{"compound": "gaseous AsH2(CF3)", "system": "name: (trifluoromethyl)arsine", "method": "CCSD(T)//ωB97X-D3(BJ)", "remark": "not checked against measurements; the ion is at best metastable", "EA_ad [eV]": -0.29, "E(neutral) − E(anion) at the anion's equilibrium geometry [eV]": 1.20}
{"compound": "gaseous ClCO", "system": "name: chloroformyl radical", "method": "ωB97M-V//ωB97X-D3(BJ)", "Cl 3p component of the MO emptied upon vertical ionization [%]": 29, "C 2p component of the MO emptied upon vertical ionization [%]": 23, "O 2p component of the MO emptied upon vertical ionization [%]": 22, "C 2s component of the MO emptied upon vertical ionization [%]": 22, "r_rms of the orbital vacated on vertical ionisation [Å]": 1.5}